DFT results

| Crystal | Space group | System | Method | Result | expt. |
|---|---|---|---|---|---|
| orthorhombic C1 Hf1 Si1 Sn1 | Pmm2 | - | rev-vdW-DF2 | mass density 7.670 g/cc; average nearest-neighbor distance 2.176 angstrom; length of lattice vector a 3.046 angstrom; lattice parameter b 3.221 angstrom; unit-cell edge length c 7.441 angstrom; average distance from the Hf site to its 6 nearest neighbors 2.954 angstrom | - |
| hexagonal Ag1 In1 Ni1 | P6₃/mmc | - | PBE | mass density 9.112 g/cc; average nearest-neighbor distance 2.703 angstrom; length of lattice vector a 4.595 angstrom; unit-cell edge length c 5.609 angstrom; average distance from the Ag site to its 11 nearest neighbors 2.870 angstrom | - |
| monoclinic scandium pyrogermanate (Sc₂Ge₂O₇) | C2/c | - | PBE | mass density 4.084 g/cc; average nearest-neighbor distance 1.825 angstrom; length of lattice vector a 6.614 angstrom; lattice parameter b 8.804 angstrom; unit-cell edge length c 9.943 angstrom; β (conventional cell) 102.8 ° | - |
| Hg2PF | R3m | at 4.5 GPa | PBEsol | mass density 10.58 g/cc; average nearest-neighbor distance 2.472 angstrom; minimum distance from P to its nearest neighbors 2.448 angstrom; longest P–X distance (X = first-shell neighbor) 2.509 angstrom; volume change -23.40 % | - |
| tetragonal C2 Hf1 Ta1 | P4/mmm | - | PBEsol | mass density 13.83 g/cc; average nearest-neighbor distance 2.254 angstrom; length of lattice vector a 3.196 angstrom; unit-cell edge length c 4.508 angstrom; average distance from the Hf site to its 6 nearest neighbors 2.258 angstrom | Ta0.5Hf0.5C (alloy, rock salt, Fm-3m): density = 13.6 g/cm³ (X-ray diffraction) |
| cubic indium(I) oxide (In₂O) | Pn3̄m | - | PBEsol | mass density 6.484 g/cc; average nearest-neighbor distance 2.170 angstrom; length of lattice vector a 5.011 angstrom; average distance from the In site to its 2 nearest neighbors 2.170 angstrom | In2O (phase not stated): density = 6.99 g/cm³ |
| cubic scandium arsenide (ScAs) | F4̄3m | - | PBE | mass density 3.481 g/cc; average nearest-neighbor distance 2.648 angstrom; length of lattice vector a 6.116 angstrom; average distance from the As site to its 4 nearest neighbors 2.648 angstrom | - |
| CsKSn2Cl6 | P4/mmm | - | PBEsol | mass density 3.115 g/cc; average nearest-neighbor distance 2.965 angstrom; length of lattice vector a 5.488 angstrom; unit-cell edge length c 11.01 angstrom; average distance from the Cl site to its 2 nearest neighbors 2.748 angstrom | - |
| orthorhombic O6 Sn1 Sr2 Ti1 | Pmm2 | - | r2SCAN | mass density 5.691 g/cc; average nearest-neighbor distance 2.107 angstrom; length of lattice vector a 3.997 angstrom; lattice parameter b 7.957 angstrom; unit-cell edge length c 4.017 angstrom; average distance from the Sn site to its 6 nearest neighbors 2.021 angstrom | - |
| GeSnO4 | P321 | - | r2SCAN | mass density 3.448 g/cc; average nearest-neighbor distance 1.815 angstrom; length of lattice vector a 5.367 angstrom; unit-cell edge length c 9.858 angstrom; average distance from the Sn site to its 4 nearest neighbors 1.935 angstrom | - |
| rhombohedral ordered CdSe₀.₅Te₀.₅ | R3m | - | PBEsol | mass density 5.748 g/cc; average nearest-neighbor distance 2.696 angstrom; length of lattice vector a 4.452 angstrom; unit-cell edge length c 87.12 angstrom; average distance from the Cd site to its 4 nearest neighbors 2.727 angstrom | - |
| tetragonal Cd1 In2 O4 Sn1 | P4mm | - | rVV10 | mass density 6.012 g/cc; average nearest-neighbor distance 2.230 angstrom; length of lattice vector a 3.991 angstrom; unit-cell edge length c 9.102 angstrom; average distance from the In site to its 4 nearest neighbors 2.243 angstrom | - |
| LiAgGa2 | P2/m | - | r2SCAN | mass density 6.596 g/cc; average nearest-neighbor distance 2.743 angstrom; length of lattice vector a 4.947 angstrom; lattice parameter b 5.562 angstrom; unit-cell edge length c 7.158 angstrom; β (conventional cell) 102.8 ° | - |
| NiCoSi2 | P21 | - | PBE | mass density 6.487 g/cc; average nearest-neighbor distance 2.338 angstrom; length of lattice vector a 4.459 angstrom; lattice parameter b 4.466 angstrom; unit-cell edge length c 4.469 angstrom; β (conventional cell) 90.30 ° | - |
| GaBAsSb | R3m | - | r²SCAN+rVV10 | mass density 5.852 g/cc; average nearest-neighbor distance 2.251 angstrom; length of lattice vector a 3.298 angstrom; unit-cell edge length c 25.05 angstrom; mean first-shell distance ⟨R⟩ for the Ga site 2.626 angstrom | - |
| cubic cesium silver antimony chloride | - | -3% [001] uniaxial strain | PBE | mass density 3.709 g/cc; average nearest-neighbor distance 2.878 angstrom; minimum distance from Sb to its nearest neighbors 2.657 angstrom; longest Sb–X distance (X = first-shell neighbor) 2.678 angstrom; average transverse strain 1.221 % | - |
| hexagonal Fe1 Pd9 | P6̄m2 | - | PBE | mass density 11.14 g/cc; average nearest-neighbor distance 2.724 angstrom; length of lattice vector a 2.766 angstrom; unit-cell edge length c 22.81 angstrom; average distance from the Pd site to its 12 nearest neighbors 2.784 angstrom | - |
| orthorhombic Co1 Ge1 Pt1 Si1 | Pmn2₁ | - | PBEsol | mass density 10.66 g/cc; average nearest-neighbor distance 2.373 angstrom; length of lattice vector a 3.467 angstrom; lattice parameter b 5.354 angstrom; unit-cell edge length c 5.952 angstrom; average distance from the Co site to its 10 nearest neighbors 2.594 angstrom | - |
| anatase-type zirconium dioxide | - | - | PBEsol | mass density 4.796 g/cc; average nearest-neighbor distance 2.067 angstrom; length of lattice vector a 4.001 angstrom; unit-cell edge length c 10.66 angstrom; average distance from the Zr site to its 6 nearest neighbors 2.093 angstrom | ZrO2 (phase not stated): density = 5.75 g/cm³ (ceramic, listed as bulk density) |
| beta-Ti₃Au | Pm3̄n | biaxial ε∥ = +1%, (001) plane | r2SCAN | mass density 8.478 g/cc; average nearest-neighbor distance 2.621 angstrom; minimum distance from Ti to its nearest neighbors 2.527 angstrom; longest Ti–X distance (X = first-shell neighbor) 3.140 angstrom; strain component in the direction normal to (001) -0.650 % | - |
| tetragonal Al1 N4 Y3 | I4/mmm | ordered Immm structure with 50% unlike-atom pairs | PBEsol | mass density 5.430 g/cc; average nearest-neighbor distance 2.195 angstrom; length of lattice vector a 6.716 angstrom; unit-cell edge length c 9.485 angstrom | - |
| orthorhombic ordered GaP₀.₂₅As₀.₇₅ | Amm2 | - | PBEsol | mass density 5.045 g/cc; average nearest-neighbor distance 2.405 angstrom | - |
| Sr2FeNbO6 | P4/mmm | - | PBEsol | mass density 5.738 g/cc; average nearest-neighbor distance 2.092 angstrom; length of lattice vector a 3.926 angstrom; unit-cell edge length c 7.883 angstrom; average distance from the Sr site to its 12 nearest neighbors 2.787 angstrom | - |
| LiPbSi | P63/mmc | - | PBEsol | mass density 6.486 g/cc; average nearest-neighbor distance 2.880 angstrom; length of lattice vector a 4.931 angstrom; unit-cell edge length c 5.891 angstrom; average distance from the Si site to its 11 nearest neighbors 3.060 angstrom | - |
| orthorhombic silicon dioxide (SiO₂) | Ima2 | biaxial ε∥ = +0.5%, (001) plane | PBEsol | mass density 1.818 g/cc; average nearest-neighbor distance 1.627 angstrom; minimum distance from Si to its nearest neighbors 1.621 angstrom; longest Si–X distance (X = first-shell neighbor) 1.635 angstrom; strain component in the direction normal to (001) 0.046 % | unstrained SiO2 (amorphous, fused quartz fiber): density = 2.2 g/cm³ |
| monoclinic Hf2 Mo1 O8 Ti1 | P2 | - | PBEsol | mass density 6.762 g/cc; average nearest-neighbor distance 1.986 angstrom; length of lattice vector a 5.548 angstrom; lattice parameter b 5.548 angstrom; unit-cell edge length c 5.728 angstrom; β (conventional cell) 118.9 ° | - |
| ScNbGe2F6 | Amm2 | - | rVV10 | mass density 4.370 g/cc; average nearest-neighbor distance 2.173 angstrom; length of lattice vector a 6.481 angstrom; lattice parameter b 2.908 angstrom; unit-cell edge length c 16.02 angstrom; average distance from the Ge site to its 2 nearest neighbors 2.472 angstrom | - |
| trigonal S1 Se1 W1 | P3̄m1 | - | PBE+D3(BJ) | mass density 8.655 g/cc; average nearest-neighbor distance 2.453 angstrom; length of lattice vector a 3.223 angstrom; unit-cell edge length c 12.58 angstrom; average distance from the W site to its 6 nearest neighbors 2.473 angstrom | - |
| trigonal Nb1 Re1 S8 Ta2 | P3m1 | - | PBE+D3(BJ) | mass density 6.755 g/cc; average nearest-neighbor distance 2.444 angstrom; length of lattice vector a 3.284 angstrom; unit-cell edge length c 23.62 angstrom; average distance from the Ta site to its 6 nearest neighbors 2.462 angstrom | - |
| Pb2Sn2Se3Te3 | Cm | - | rVV10 | mass density 6.714 g/cc; average nearest-neighbor distance 2.939 angstrom; length of lattice vector a 19.83 angstrom; lattice parameter b 4.250 angstrom; unit-cell edge length c 7.611 angstrom; β (conventional cell) 101.3 ° | - |
| ZrSiO4 | Cmmm | - | PBE | mass density 4.810 g/cc; average nearest-neighbor distance 1.867 angstrom; length of lattice vector a 6.414 angstrom; lattice parameter b 6.613 angstrom; unit-cell edge length c 2.984 angstrom; average distance from the Zr site to its 6 nearest neighbors 2.087 angstrom | ZrSiO4 (zircon, I41/amd): density = 4.6 g/cm³ (298 K) |
| cubic Au1 Pd1 Ta6 | Pm3̄ | - | PBEsol | mass density 16.82 g/cc; average nearest-neighbor distance 2.642 angstrom; length of lattice vector a 5.157 angstrom; average distance from the Pd site to its 12 nearest neighbors 2.879 angstrom | - |